DFT results

When Ti3NbFe8 (R3m) is calculated with r2SCAN, the shortest Fe–Fe distance is 2.42 Å, the nearest-neighbour bond length d(Ti–Fe) is 2.82 Å and the nearest-neighbour bond length d(Nb–Fe) is 2.83 Å.